{"formula": "monoclinic HfSi3O8", "sg": "C2", "xc": "HSE06", "calculated band-gap energy [eV]": 6.79}
{"formula": "tetragonal Ga3Te4", "sg": "I4_1/amd", "case": "Al at the Ga position (Al_Ga) (6-fold site), 1/12 substitution", "xc": "PET-OMat-S (machine-learned potential)", "ΔE_sub [eV]": -0.59}
{"formula": "rhombohedral ZnInAlO4", "sg": "R3m", "case": "neutral In on the Al site (In_Al), pure-element reservoirs, 49-atom supercell", "xc": "r²SCAN", "energy of formation [eV]": 3.92}
{"formula": "hexagonal ReRuB4", "sg": "P-6m2", "xc": "LAK", "density of electronic states g(E) within roughly 0.4 eV on either side of the Fermi level [states/eV per atom]": 0.179}
{"formula": "2-MnP4", "xc": "MACE-MPA-0 (machine-learned potential)", "heat of formation [eV atom⁻¹]": -0.37}
{"formula": "hexagonal ThCu2", "sg": "P6/mmm", "case": "(11-20) surface, 10.8 Å thick film", "xc": "GGA-PBEsol", "density of electronic states g(E) within roughly 0.2 eV on either side of the Fermi level [states/eV per atom]": 0.857}
{"formula": "K2BiPb3", "sg": "R-3m", "xc": "PET-OMat-S (machine-learned potential)", "Voigt–Reuss–Hill shear modulus [GPa]": 8.29, "Young's modulus (Voigt–Reuss–Hill average) [GPa]": 22.50, "highest zone-center phonon frequency of the computed cell [cm^-1]": 117.1, "ΔE_mix vs. Fd-3m KBi2 and Fd-3m KPb2 [meV atom⁻¹]": -27.38, "Poisson's ratio (Voigt–Reuss–Hill average)": 0.356, "longitudinal wave velocity of the polycrystalline aggregate [km/s]": 2.336}
{"formula": "wurtzite BP", "sg": "P6_3mc", "case": "(10-10) surface, 11.0 Å thick film", "xc": "WC", "remark": "doubtful: it includes the strain energy of another functional's geometry", "specific surface energy [J/m^2]": 1.73}
{"formula": "monoclinic HfTiO4", "sg": "C2/m", "case": "(100) surface, 10.0 Å thick film", "xc": "GGA-PBEsol", "⟨dNN⟩ [angstrom]": 1.963, "z_max − z_min of the slab's atomic positions [angstrom]": 8.831, "shortest interatomic distance d_min [angstrom]": 1.914}
{"formula": "cubic RbBr", "sg": "Pm-3m", "case": "(110) surface, 11.2 Å thick film", "xc": "HSE06@PBE", "ionization potential [eV]": 6.05}
{"formula": "Co3Cu", "sg": "Pm-3m", "xc": "GGA-PBE", "density of electronic states g(E) within roughly 0.4 eV on either side of the Fermi level [states/eV per atom]": 1.145, "near-EF spin polarization [%]": -73.10, "Voigt–Reuss–Hill shear modulus [GPa]": 81.24, "Young's modulus (Voigt–Reuss–Hill average) [GPa]": 212.6, "highest zone-center phonon frequency of the computed cell [cm^-1]": 261.6, "largest local magnetic moment (spin contribution) [Bohr magnetons]": 1.709}
{"formula": "rhombohedral CoSnO3", "sg": "R3c", "xc": "rigid-ion Morse (force field)", "remark": "not the ground state", "Voigt–Reuss–Hill shear modulus [GPa]": 95.63, "Young's modulus (Voigt–Reuss–Hill average) [GPa]": 242.5, "stiffness matrix element C11 [GPa]": 298.9, "stiffness matrix element C12 [GPa]": 107.5, "stiffness matrix element C13 [GPa]": 115.7, "stiffness matrix element C33 [GPa]": 293.4}
{"formula": "Au5Cd8", "sg": "I-43m", "case": "neutral Cd-on-Au antisite (13-fold site), 26-atom cell, Au-rich", "xc": "r²SCAN+D3(BJ)", "remark": "doubtful: it includes the strain energy of another functional's geometry", "energy of formation [eV]": 0.25}
{"formula": "tetragonal NiCuAl2", "sg": "P4/mmm", "xc": "GGA-PBEsol", "heat of formation [eV atom⁻¹]": -0.47}
{"formula": "BaAgAs", "sg": "P63/mmc", "case": "(11-20) surface, 11.4 Å film", "xc": "SCAN", "ionization potential [eV]": 3.52}
{"formula": "rhombohedral PtTe", "sg": "R-3m", "xc": "GGA-PBEsol", "density of electronic states g(E) within roughly 0.4 eV on either side of the Fermi level [states/eV per atom]": 0.445}